Simulation summary

non-crystalline Si–O–N (36.7 at.% Si, 43 at.% O and 20.3 at.% N); r2SCAN+rVV10 (remark: a learned potential made the glass); Cahill–Pohl κ$_{min}$ at room temperature: 1.3 W/mK; κ$_{min}$ (Cahill-Pohl, high-T limit): 1.7 W/mK; longitudinal sound velocity v$_{l}$: 7.56 km s⁻¹; transverse sound velocity: 4.39 km s⁻¹